First-principles data

[PBEsol] monoclinic Mo₅Al₃ in C2/c, Cr_Mo defect (14-fold site), 1 out of 20: electronic DOS in a window of about ±0.4 eV centered on the Fermi energy = 0.628 states/eV per atom
[OFR2] tetragonal Ag₂PdCd in P4/mmm: electronic DOS in a window of about ±0.4 eV centered on the Fermi energy = 0.274 states/eV per atom
[LDA] rhombohedral Ru₅Co in R32, neutral V_Co defect, 24 atoms/cell: electronic DOS in a window of about ±0.4 eV centered on the Fermi energy = 1.016 states/eV per atom
[r2SCAN+D3(BJ)-ATM] tetragonal AgCu₅P in P4/mmm, O_P defect, 1 out of 4: electronic DOS in a window of about ±0.4 eV centered on the Fermi energy = 0.329 states/eV per atom
[MS0] Ca2YAl9 in R-3m, neutral Ca-on-Al antisite (site 2 of 3), 48-atom cell: electronic DOS in a window of about ±0.4 eV centered on the Fermi energy = 0.385 states/eV per atom
[r²SCAN] V3B2 in P4/mbm, Te substituting for B, 1 in 12: electronic DOS in a window of about ±0.4 eV centered on the Fermi energy = 0.389 states/eV per atom
[rVV10] tetragonal Co₃Si in I4/mmm, As_Si defect, 1 out of 8: electronic DOS in a window of about ±0.4 eV centered on the Fermi energy = 1.318 states/eV per atom, spin polarization near EF = -13.33 %, total spin moment per cell = 17.56 μ_B, highest spin moment of any atom = 1.084 μ_B
[LDA] Ca2MgAu in P4/mmm, neutral Ca vacancy, 32-atom cell: electronic DOS in a window of about ±0.4 eV centered on the Fermi energy = 0.717 states/eV per atom
[optB88-vdW] monoclinic Y₃Pt₂Ni in P2₁/m: electronic DOS in a window of about ±0.4 eV centered on the Fermi energy = 0.657 states/eV per atom
[LDA] RhWO5 in Pmma: electronic DOS in a window of about ±0.4 eV centered on the Fermi energy = 0.360 states/eV per atom, highest spin moment of any atom = 0.000 μ_B
[HSE06] Sc6CrTe2 in P-62m, S substituting for Te, 1 in 6: electronic DOS in a window of about ±0.4 eV centered on the Fermi energy = 0.549 states/eV per atom
[r²SCAN] tetragonal Pt₅TlAs in P4/mmm, neutral V_Pt defect (12-fold site), 28 atoms/cell: electronic DOS in a window of about ±0.4 eV centered on the Fermi energy = 0.257 states/eV per atom
[optB88-vdW] tetragonal Co₂HfSi₂ in I4/mmm, Sr_Hf defect, 1 out of 5: electronic DOS in a window of about ±0.4 eV centered on the Fermi energy = 0.575 states/eV per atom
[HSE06] hexagonal Mn in P6₃/mmc, Ni_Mn defect (site 1 of 2), doped with 16.7% nickel (remark: doubtful: the average over energy may be far from the value at the Fermi level itself, and can even change the other way): electronic DOS in a window of about ±0.4 eV centered on the Fermi energy = 0.764 states/eV per atom
[LDA] tetragonal TiV₂Co₉ in P4/mmm: electronic DOS in a window of about ±0.4 eV centered on the Fermi energy = 1.159 states/eV per atom
[OFR2] CrB-type NbB in Cmcm: electronic DOS in a window of about ±0.4 eV centered on the Fermi energy = 0.243 states/eV per atom
[SCAN] hexagonal MgB₂, Nb_Mg defect, 1 out of 8: electronic DOS in a window of about ±0.4 eV centered on the Fermi energy = 0.255 states/eV per atom
[r2SCAN+rVV10] tetragonal Sc₂Ni₉Ga in P4/mmm: electronic DOS in a window of about ±0.4 eV centered on the Fermi energy = 0.610 states/eV per atom, spin polarization near EF = -54.24 %, highest spin moment of any atom = 0.419 μ_B
[PBEsol] orthorhombic Sr₂MgGa₃Al₄ in C222, Ba_Sr defect, 1 out of 6: electronic DOS in a window of about ±0.4 eV centered on the Fermi energy = 0.285 states/eV per atom
[HSE06] HfWTi2C4 in R-3m, N substituting for C (next to 3 Hf and 3 Ti), 1 in 16 (remark: doubtful: the cells may differ in a second way, such as a distortion that only some of them made, so their differences needn't come from the stated change): electronic DOS in a window of about ±0.4 eV centered on the Fermi energy = 0.160 states/eV per atom
[PBEsol] monoclinic Hf₃Co₇Ni₂ in C2/m, neutral V_Hf defect (20-fold site), 36 atoms/cell: electronic DOS in a window of about ±0.4 eV centered on the Fermi energy = 1.310 states/eV per atom, spin polarization near EF = -30.07 %, total spin moment per cell = 17.86 μ_B, highest spin moment of any atom = 1.003 μ_B
[HSE06+D3(BJ)] monoclinic NbVS₅ in P2₁/m, Ta_V defect, 1 out of 4: electronic DOS in a window of about ±0.4 eV centered on the Fermi energy = 0.080 states/eV per atom, spin polarization near EF = 3.41 %, total spin moment per cell = 5.902 μ_B, highest spin moment of any atom = 1.744 μ_B
[rev-vdW-DF2] Cu2GeS3 in Imm2: electronic DOS in a window of about ±0.4 eV centered on the Fermi energy = 0.142 states/eV per atom
[r²SCAN] MgPd3In3 in R-3m, Ag substituting for In, 1 in 12: electronic DOS in a window of about ±0.4 eV centered on the Fermi energy = 0.369 states/eV per atom
[LDA] monoclinic Zr₄CS in P2/m: electronic DOS in a window of about ±0.4 eV centered on the Fermi energy = 0.711 states/eV per atom
[BEEF-vdW] Zr3IrGa5 in P31m, Sn substituting for Ga (12-fold site), 1 in 15: electronic DOS in a window of about ±0.4 eV centered on the Fermi energy = 0.498 states/eV per atom
[HSE06] monoclinic GeSi₇C₇Sn in Cm, neutral V_Si defect (site 4 of 7), 48 atoms/cell: electronic DOS in a window of about ±0.4 eV centered on the Fermi energy = 0.083 states/eV per atom
[HISS] tetragonal Pd₉CuBi₂ in P4/mmm, Co_Pd defect (site 4 of 4), 1 out of 18: electronic DOS in a window of about ±0.4 eV centered on the Fermi energy = 0.262 states/eV per atom, spin polarization near EF = -6.86 %, total spin moment per cell = 2.997 μ_B, highest spin moment of any atom = 2.635 μ_B
[r²SCAN] tetragonal Sc₅Co₄Ni in P4/mmm, Fe_Co defect (site 1 of 2), 1 out of 16: electronic DOS in a window of about ±0.4 eV centered on the Fermi energy = 0.499 states/eV per atom, spin polarization near EF = -2.54 %, total spin moment per cell = 6.036 μ_B, highest spin moment of any atom = 2.152 μ_B
[HSE12s] GaAlBi2 in R3m, neutral Ga vacancy, 28-atom cell: electronic DOS in a window of about ±0.4 eV centered on the Fermi energy = 0.288 states/eV per atom
[PBEsol] A15 Nb₃Si: electronic DOS in a window of about ±0.4 eV centered on the Fermi energy = 1.070 states/eV per atom
[PBEsol] orthorhombic Nb₃W₃Mo₂ in Immm, neutral Nb_W defect (next to 4 Mo, 2 Nb and 2 W), 32 atoms/cell: electronic DOS in a window of about ±0.4 eV centered on the Fermi energy = 0.543 states/eV per atom